Simulation summary

Ba6NiCu (P-31c), (10-10) surface, 13.2 Å film / HSE06 hybrid DFT / work function φ 2.32 eV
Ti₄AuIn₃(110) surface (#123), 8.3 Å slab / HISS / work function φ 4.27 eV
RhCoZnSn(110) surface (#216), 6.4 Å slab / r2SCAN meta-GGA (remark: doubtful) / work function φ 4.52 eV
CoPtNi₃(112̄0) surface (#160), 5.1 Å slab / HSEsol (remark: doubtful) / work function φ 4.47 eV
SrIr₄Ga₂Ge₄, (001)-oriented film, slab thickness of about 9 Å, indexed in the ordered cell, Ge atoms nearest the surface replaced with Sn / r2SCAN meta-GGA / work function φ 4.73 eV
SrLaSi4 (I-4m2), (100) surface, 8.7 Å film / DFT-LDA / work function φ 3.50 eV
CoNi2Cu2 (P-3m1), (0001) surface, 10.2 Å film / r2SCAN+rVV10 / work function φ 4.99 eV
Ti₂ZrMoTe₈, neutral vacant Te site (Va_Te) (next to 2 Ti and 1 Zr) in a sheet, cell size N_atoms = 24 / DFT (PBEsol) (remark: not the ground state; doubtful) / work function φ 4.66 eV